At the r²SCAN ΔSCF on r²SCAN+rVV10 geometries level, a surface Mo atom (bonded to 10 Mo, and to 2 C and Ru of the adsorbate; 0.2 Å above the adsorbate-free surface's top heavy atom) beside intact adsorbed RuCp2 on bare Mo(110) (coverage 0.89 per nm²) (remark: its lab check passed, but had no case like this; partly dissociated, with a bond stretched by over 18%) shows a Mo 3d5/2 binding energy (referenced to the Fermi level, calibrated to one measured line) of 228.11 eV, an EB(Mo 3d5/2) − EB(substrate Mo 3d5/2) of 0.21 eV, an initial-state part of BE(Mo 3d5/2) − BE(substrate Mo 3d5/2) of 0.33 eV and a final-state term of ΔEB(Mo 3d5/2) relative to the substrate peak of -0.12 eV.